DFT results

Compound & Symmetry & System & Functional & Remark & Result \\
\hline
boron arsenate & P2$_{1}$ & at 15 GPa & DFT (PBEsol) & - & calculated electronic band gap 4.04 eV \\
WTiSi$_{2}$ & Pm & -0.8% uniaxial strain along [100] & DFT (PBEsol) & - & mean density of states in a window of roughly ±0.4 eV centred on E$_{F}$ 0.559 states/eV per atom; E(ε) − E(0) 1.083 meV/atom; uniaxial tensile stress (negative in compression) -2.961 GPa \\
titanium aluminide & P$\bar{6}$m2 & -3% biaxial strain in the (0001) plane, other dimensions held & EAM (force field) & without LO-TO splitting & highest Γ-point phonon frequency 303 cm-1 \\
Lu4PdCd & F-43m & - & SevenNet-0 (machine-learned potential) & - & volume per atom 25.2 Å3/atom \\